[RPBE ΔSCF on r²SCAN+rVV10 geometries] pristine Cu(111), surface Cu atom (bonded to 9 Cu, and to Ge of the adsorbate; level with the adsorbate-free surface's top heavy atom; one of 3 alike) beside reacted GeH2 (split into Ge (on Cu) and 2 × H (on Cu)), coverage 1.14 per nm² (remark: its lab check passed, but had no case like this; other products may be lower): core-level Cu 2p3/2 binding energy (from the Fermi level, calibrated to one measured line) = 932.89 eV, core-level Cu 2p3/2 binding-energy shift (relative to the substrate's own line) = 0.08 eV